First-principles data

LDA on r2SCAN+rVV10 geometries run on free-standing ZrO2 slab (parent phase: polar orthorhombic Pca21, orientation: (010), cation layers: 6), polarization axis c, 2×1 in-plane supercell, no surface passivation, 2 Zr replaced by La plus 1 O vacancy per 54 Å², substitution in the cation layer nearest the surface (remark: not checked against measurements; includes a lasting rearrangement of the host) finished: solution energy (taking up hexagonal La2O3 and giving off monoclinic ZrO2) = -0.596 eV per La, change on doping in the vacuum-level step (face near the dopants minus far face) = -1.93 eV
HSE06 run on β-gallium oxide (No. 12), substitutional beryllium on the gallium site, charge 0, spin 1/2, on the Ga site with 4 O at a mean 1.84 Å, about Cs symmetry, nucleus: Ga with 6 O at 1.94 to 2.09 Å, 4.19 Å from the atom with the most spin, mean of 2 alike finished: quadrupole coupling eQVzz/h of ⁶⁹Ga = 9.44 MHz, field-gradient asymmetry η = 0.38, net spin on the atom (in its Voronoi cell) = 0.000 electrons
PBEsol on HSE06 geometries run on gallium nitride, substitutional iron on the gallium site paired with an interstitial beryllium atom, charge +2, spin 5/2, about Cs symmetry, nucleus: Ga with 4 N at 1.94 to 1.96 Å, 3.22 Å from the atom with the most spin, mean of 2 alike finished: quadrupole coupling eQVzz/h of ⁶⁹Ga = 5.59 MHz, net spin on the atom (in its Voronoi cell) = 0.014 electrons
DD-PBE0 on HSE06 geometries run on monoclinic hafnium oxide (No. 14), substitutional silicon on the hafnium site paired with substitutional silicon on the hafnium site, charge -1, spin 1/2, about C1 symmetry, nucleus: Hf with 7 O at 2.04 to 2.23 Å, 3.46 Å from the atom with the most spin (remark: this charge is never the stable one) finished: net spin on the atom (in its Voronoi cell) = 0.008 electrons